Calculated properties

r2SCAN+rVV10 run on SeO₂ (selenium dioxide) [Ama2, #40] finished: formation enthalpy = -0.75 eV per atom; vs measured: SeO2 (P42/mbc): formation enthalpy -56.36 kcal/mol (291 K)
r2SCAN meta-GGA run on HfTa₂Co₂CuInSn₂ [Imm2, #44], (130) facet, without spin polarization finished: surface energy = 2.16 J m⁻²
r2SCAN meta-GGA run on La₁₂TiPd₁₂Sn₁₁ [Amm2, #38] finished: density = 8.25 g cm⁻³, E_compound − E_competing phases = 25 meV/atom, cohesive energy of the solid = 4.74 eV per atom, density of states at the Fermi level = 0.32 per eV per atom
r2SCAN meta-GGA run on Sc₄GaS₂ [Cmcm, #63] finished: magnetic moment per atom = 0.00 Bohr magnetons per atom
r2SCAN meta-GGA run on TaMoS₄ [Pmma, #51], (100) facet finished: ionization energy = 6.24 eV
r2SCAN meta-GGA run on type-I clathrate Ba₄Zn₃Si₂₀, (211) facet finished: surface energy = 0.88 J m⁻²
r2SCAN0 run on Er₈MnAl₇O₂₄ [P-1, #2] finished: formation enthalpy = -3.68 eV per atom
r2SCAN+rVV10 run on CsTl₃F₄ [Pm, #6] finished: average volume per atom = 22.4 Å³ per atom
GGA-PBEsol run on Zr3PS4 [R-3m] finished: bulk modulus K = 35 GPa
r2SCAN+rVV10 run on InGeAsO₆ [P312, #149] finished: bulk modulus K = 202 GPa
r2SCAN+U run on Mg₆MnVO₈ [Fm-3m, #225] finished: shear modulus of elasticity = 117 GPa, modulus of elasticity = 285 GPa
vdW-DF-cx run on Hf₂CBi₂ [R-3m, #166] finished: average volume per atom = 21.6 Å³ per atom